Task: estimate the DFT-HSE06 result for Sb(Te) in InNaSeTe (Cc, #9) (substitution level 1/8).
Answer: computed HOMO-LUMO energy gap ΔEHL 1.170 eV, total spin moment per cell 1 μB and highest spin moment of any atom 0.458 μB